First-principles data

| compound | symmetry | case | method | remark | result |
|---|---|---|---|---|---|
| a-InGaZnO (In:Ga:Zn = 4:1:1) | - | O atom (bonded to 3 In at 2.14 to 2.19 Å), defect-free, melt-quenched sample 4 | DFT (r2SCAN) | such values missed their lab check; a learned potential made the glass | C_Q (e²qQ/h) of ¹⁷O -1.74 MHz; EFG asymmetry parameter η 0.51 |
| gas-phase reaction Hf(N(CH3)2)3Cp + SiH3OH → Hf(N(CH3)2)3(OSiH3) + CpH | - | second reactant: a molecular model of a lone silanol, in its smallest model; surface modeled: silica | r²SCAN-D4//ωB97X-D3(BJ) | not checked against measurements | enthalpic barrier at 298 K from infinitely separated reactants along the singlet reaction path 25.8 kJ mol⁻¹ |
| gas-phase DEA pathway of RuH(PF3)2 with RuH(PF3)⁻ as the ionic fragment and PF3 as the neutral fragment | - | - | r²SCAN-D4//ωB97X-D3(BJ) | not checked against measurements; an electronic state is unsure | E_th (thermochemical, 0 K) 0.52 eV |
| amorphous In-Ga-Zn oxide (In:Ga:Zn = 4:2:3) | - | O atom (bonded to 1 In, 1 Ga and 2 Zn; 3.08 Å from the defect) at an O vacancy (charge +2; the missing O was bonded to 2 In, 1 Ga and 1 Zn; nearest metals Ga at 2.0 Å, In at 2.1 Å, In at 2.5 Å, Zn at 2.6 Å and Zn at 3.2 Å) | DFT (r2SCAN) | such values missed their lab check; a learned potential made the glass | C_Q (e²qQ/h) of ¹⁷O 3.13 MHz; EFG asymmetry parameter η 0.22 |
| aqueous reaction in which the ClO⁻ anion oxidizes the silicon–germanium bond of the SiGe model cluster SiH2(GeH3)-GeH3 | - | 3 additional explicit water molecules, 1 M etchant, stepwise oxidation | r²SCAN-D4/SMD//B3LYP-D4 | this method missed its lab check | Gibbs free energy of the reactant complex relative to the separated reactants at 25 °C 31.0 kJ mol⁻¹; ΔG‡(TS1) vs. separated reactants (Si–O formation, 25 °C) 45.8 kJ mol⁻¹; Gibbs free energy of the intermediate (adduct) relative to the separated reactants at 25 °C 33.5 kJ mol⁻¹; Gibbs energy of the second transition state relative to the separated reactants (Ge-O forms, Si-Ge breaks and O-Cl breaks, 25 °C) 27.3 kJ/mol; ΔG_PC relative to isolated reactants (T = 25 °C) -362.4 kJ mol⁻¹ |
| Ge dangling bond backed by two Si and one Ge near the interface of SiO2 on relaxed Si0.75Ge0.25(001) | - | d_int = 1.4 Å (in Si0.75Ge0.25, from interface #1) | hybrid DFT (HSE06) | one site in one model; this method failed its lab check on Si and SiC | effective Hubbard correlation energy U of the defect at charge 0 0.63 eV |
| the reaction SiCl4* → SiCl3* + Cl* on Si-terminated HfSi(210) (axes b < c < a) | - | - | harmonic transition-state theory on RPBE//rev-vdW-DF2 | the saddle is mainly another motion than the bond's breaking | log10 of the backward rate constant in site⁻¹ s⁻¹ at 300 °C and unit coverages -7.9; log10 of the reactive sticking coefficient at 300 °C -9.3 |
| m-HfO2(-111), clean surface | - | etch step *HfBr + HBr(g) → *HfBr-Br + H (on 1 O) (HBr splitting its H-Br bond; once the site has reacted with 1 HBr), surface area of 1.31 nm² per cell | r²SCAN+rVV10 | the saddle may be that of another motion | zero-point correction to the activation barrier (from an intermediate) 0.00 eV; ZPVE correction to the saddle-point energy relative to isolated reactants 0.02 eV |
| freestanding (001)-oriented tetragonal ZrO2 (P42/nmc) thin film with a thickness of 6 cation layers | - | indexed using lattice constants 3.6 × 3.6 × 5.2 Å, double-sided O adsorption as peroxo species, +1 O per face per lateral cell of 26 Å² | HSE06 on r²SCAN+rVV10 geometries | not checked against measurements; the k-mesh can miss a band edge | E_ea relative to the bulk conduction-band edge (mean of both sides) 3.24 eV |
| InGaZnO4 (amorphous, quench rate = 3 K/ps) | - | O atom (bonded to 1 In, 1 Ga and 2 Zn; to 1 In, 1 Ga and 1 Zn without the defect; 3.80 Å from the defect) at interstitial H (charge +1; as a hydroxyl; nearest metals In at 2.6 Å, Zn at 2.6 Å, In at 2.6 Å, Ga at 2.7 Å and Zn at 2.9 Å) | DFT (r2SCAN) | such values missed their lab check; a learned potential made the glass; includes a lasting rearrangement of the glass; the sign means little, as η is near 1 | C_Q (e²qQ/h) of ¹⁷O 2.34 MHz; EFG asymmetry parameter η 0.93 |
| bare WC(0001), ending in W | - | surface W atom (bonded to 3 C; level with the surface's top heavy atom; one of 12 alike) | r²SCAN ΔSCF on r²SCAN+rVV10 geometries | its lab check passed, but had no case like this; the slab is probably too thin, so it may be 0.4 eV off; its calibration, in a metal, may not carry over | Fermi-referenced W 4f7/2 XPS binding energy calibrated to a single measured peak 31.30 eV |
| beta-Ga2O3 | #12 | O–O complex (O_i–O_i), charge +2, at a 3-fold site of O, C1 symmetry, atom: one of the defect's two O, with 2 O and 1 Ga as neighbours | DFT (r2SCAN) | - | highest local vibrational mode (LVM) frequency with only this atom allowed to move 752 1/cm; middle principal Einstein frequency of the atom with the rest of the lattice held fixed 572 1/cm; single-atom vibrational frequency in the softest direction with all other atoms frozen 345 1/cm |
| GaN | - | Fe–vacancy complex (Fe_Ga–V_N), charge +1, spin 5/2, about Cs symmetry, nucleus: Ga with 4 N at 1.94 to 1.95 Å, 3.19 Å from the atom with the most spin, mean of 2 alike | r²SCAN on HSE06 geometries | the isotropic part lacks core polarization; in a test radical the isotropic part was over 25% off the all-electron value | A_iso(⁶⁹Ga) 9.19 MHz; anisotropic part (A∥ − a_iso)/2 of the ⁶⁹Ga hyperfine interaction 1.34 MHz |
| elementary step COH* → OH* + C* on TaSi2(10-12) with Si termination | - | - | optB88-vdW//rev-vdW-DF2 | not checked against measurements; the surface itself rearranges | reaction energy for separately adsorbed reactants and products -1.06 eV |
| dissociation of adsorbed C2H4 into adsorbed CH2CH and H on Mo(110) | - | - | harmonic transition-state theory on rev-vdW-DF2 | this method missed its lab check on barriers | log10 of the forward rate constant in s⁻¹ at 200 °C 9.8; log10 of the forward rate constant in s⁻¹ at 300 °C 10.4; log10 of the forward rate constant in s⁻¹ at 400 °C 10.9; log10 of the backward rate constant in site⁻¹ s⁻¹ at 300 °C and unit coverages 5.1; log10 of the reactive sticking coefficient at 300 °C 0.0 |
| SiC | #186 | (10-10) inversion domain boundary with the IDB* structure, periodic images 30 Å apart | TASK on r²SCAN geometries | not checked against measurements | calculated reference band gap, defect-free bulk 3.053 eV |